* GaN, P substitutional on N neighboring a native N interstitial (P_N–Nᵢ), charge 0, spin 1/2, about Cs symmetry, nucleus: Ga with 4 N at 1.93 to 1.96 Å, 5.07 Å from the atom with the most spin, mean of 2 alike: PBEsol on HSE06 geometries (remark: the isotropic part lacks core polarization) isotropic ⁶⁹Ga hyperfine coupling a 31.7 MHz, axial ⁶⁹Ga hyperfine coupling b (A∥ = a + 2b) 2.12 MHz